First-principles data

Formula & Space group & Theory & Electron density of states mass [m_e] & Effective density of conduction states at 300 K [per cm³] & Distance to the next conduction band [eV] & Hole mass [m_e] & Hole density of states mass [m_e] & Effective density of valence states at 300 K [per cm³] \\
\hline
K₂O₂Se₂U & No. 12 & r²SCAN & 26 & 3.3e+21 & 0.00 & 3.7 & 10 & 8.3e+20 \\